Simulation summary

| Formula | Functional | Remark | Result |
|---|---|---|---|
| film of HfO2(001) [Pbca] on cubic Sc2O3(100) | r2SCAN+rVV10 | - | work of interfacial separation 2.10 J m-2; shortest interatomic distance across the interface 2.03 angstrom; interface dipole potential 0.56 eV |
| F-43m BP(110) on R-3m NaN3(01-12) | r2SCAN+rVV10 | - | work of interfacial separation 0.48 J m-2; shortest interatomic distance across the interface 1.61 angstrom; interface dipole potential 2.37 eV |
| film of cubic YSe(100) on cubic Pd3Sn(100) | r2SCAN+rVV10 | - | work of interfacial separation 2.64 J m-2; shortest interatomic distance across the interface 2.92 angstrom; ΔΦ (film relative to the substrate) -2.27 eV |
| Cr(110) on LiYF4(112) (scheelite structure) | r2SCAN+rVV10 | this method failed a lab check: a work of adhesion's change between two substrates | work of separation (WoS) 0.87 J m-2; W_adh (upper limit 2 × metal surface energy) 0.87 J m-2; Young contact angle θY 136 deg |
| film of antiperovskite Sr3BiN(100) on monoclinic TaON(100) | r2SCAN+rVV10 | - | work of interfacial separation 1.95 J m-2; shortest interatomic distance across the interface 1.87 angstrom; interface dipole potential -3.88 eV |
| film of cubic BaTe(100) on tetragonal WO3(001) | r2SCAN+rVV10 | - | work of interfacial separation 0.39 J m-2; shortest interatomic distance across the interface 2.70 angstrom; interface dipole potential -1.75 eV |
| film of L21 Co2FeAl(111) on orthorhombic ZrPtGe(001) | r2SCAN+rVV10 | - | work of interfacial separation 4.69 J m-2; shortest interatomic distance across the interface 2.41 angstrom; ΔΦ (film relative to the substrate) -0.55 eV |
| film of cubic NbN(100) on cubic C(100) | r2SCAN+rVV10 | this method failed a lab check: work of separation | work of interfacial separation 2.95 J m-2 |
| film of hexagonal Ti2AlC(0001) on monoclinic LaNbO4(110) | r2SCAN+rVV10 | this method failed a lab check: work of separation | work of interfacial separation 1.82 J m-2 |
| film of orthorhombic Cr3C2(001) on tetragonal AlInP2(112) [zincblende (110)] | r2SCAN+rVV10 | this method failed a lab check: work of separation | work of interfacial separation 2.41 J m-2 |
| MgF2(101) with a CoAl(110) overlayer | r2SCAN+rVV10 | this method failed a lab check: a work of adhesion's change between two substrates | work of separation (WoS) 0.52 J m-2; W_adh (upper limit 2 × metal surface energy) 0.52 J m-2; Young contact angle θY 144 deg |
| film of tetragonal Ta2Ni(110) on orthorhombic Si2CN4(100) | r2SCAN+rVV10 | this method failed a lab check: work of separation | work of interfacial separation 2.60 J m-2 |
| HfN(001) with a CoAl(110) overlayer | r2SCAN+rVV10 | - | work of separation (WoS) 3.21 J m-2; W_adh (upper limit 2 × metal surface energy) 3.21 J m-2; Young contact angle θY 78 deg; vertical distance across the interface 2.22 angstrom |
| film of pyrite-type CuS2(100) on rhombohedral In6WO12(11-20) | r2SCAN+rVV10 | this method failed a lab check: work of separation | work of interfacial separation 0.57 J m-2 |
| film of cubic V3Sn(100) on orthorhombic Ca2Ge(001) | r2SCAN+rVV10 | this method failed a lab check: work of separation | work of interfacial separation 1.87 J m-2 |
| P-4m2 AlInP2(112) [zincblende (110)] on P-4m2 Si3Ge(112) [diamond structure (110)] | r2SCAN+rVV10 | - | work of separation (WoS) 2.56 J m-2; shortest interatomic distance across the interface 2.27 angstrom; interface dipole energy -0.33 eV |
| film of cubic ScPt3(110) on C-type Gd2O3(110) | r2SCAN+rVV10 | this method failed a lab check: work of separation | work of interfacial separation 2.44 J m-2 |
| R-3m CdCN2(01-12) on P4/nmm SnO(001) | r2SCAN+rVV10 | - | work of interfacial separation 0.35 J m-2; shortest interatomic distance across the interface 3.34 angstrom; interface dipole potential 0.22 eV |
| film of tetragonal Sr2ZnN2(001) on orthorhombic SrNb6O16(010) | r2SCAN+rVV10 | - | work of interfacial separation 2.41 J m-2; shortest interatomic distance across the interface 1.89 angstrom; interface dipole potential -3.92 eV |
| film of cubic YSb(100) on orthorhombic Zn2SnO4(001) [spinel (100)] | r2SCAN+rVV10 | this method failed a lab check: work of separation | work of interfacial separation 1.18 J m-2 |
| film of rhombohedral Ba3As2O8(01-12) on orthorhombic MoO3(100) | r2SCAN+rVV10 | - | work of interfacial separation 0.31 J m-2; shortest interatomic distance across the interface 2.61 angstrom; interface dipole potential -0.95 eV |
| P-6m2 WC(10-10) on P63/mmc Tl(10-10) | r2SCAN+rVV10 | - | work of interfacial separation 1.61 J m-2; shortest interatomic distance across the interface 2.37 angstrom; ΔΦ (film relative to the substrate) 1.83 eV |
| F-43m BeSe(110) on I-42d CuGaS2(110), fit 2 | r2SCAN+rVV10 | - | work of separation (WoS) 0.20 J m-2; shortest interatomic distance across the interface 2.15 angstrom; interface dipole energy -0.05 eV |
| film of SiO2(101) [I-42d] on trigonal CaCd2Sb2(10-11) | r2SCAN+rVV10 | - | work of interfacial separation 0.58 J m-2; shortest interatomic distance across the interface 2.22 angstrom; interface dipole potential 0.94 eV |